Computed values

1. NaRh6Zn4Sn (I4/mmm): r2SCAN ΔE vs. competing phases 71 meV atom⁻¹, Fermi-level density of states 0.45 per eV per atom
2. Sr2TiReO6 (I4/m): r2SCAN ΔE vs. competing phases 16 meV atom⁻¹
3. Cs2CrTiCl6 (C2/m): r²SCAN+U ΔE vs. competing phases 1 meV atom⁻¹
4. K3Au3Bi2 (R-3m): r²SCAN+rVV10 ΔE vs. competing phases -19 meV atom⁻¹
5. Cs2CoO3 (C2/m): r²SCAN+U ΔE vs. competing phases 21 meV atom⁻¹
6. CeMgF6 (R-3): r²SCAN+U ΔE vs. competing phases 38 meV atom⁻¹
7. Ra2BaUO6 (P1): r2SCAN ΔE vs. competing phases 40 meV atom⁻¹
8. MnCo3N (Pm-3m): r2SCAN ΔE vs. competing phases 86 meV atom⁻¹, Fermi-level density of states 0.22 per eV per atom